Calculated properties

1. interstitial H atom close to the interface of amorphous HfO₂ with single-layer MoS₂, monolayer MoS₂, 0.4 Å from interface 2, O CN = 1 at q = +1, S CN = 1 at q = -1: HSE06+D3(BJ) (remark: one site in one model; a metastable level; this method missed its lab check) vertical charge transition level (0 → -1, at the charge-0 geometry) above the valence band edge of monolayer MoS₂ 1.97 eV, relaxation energy after the vertical transition from charge 0 to -1 0.25 eV, mass-weighted distortion ΔQ (0/-1) 1.9 amu^½ Å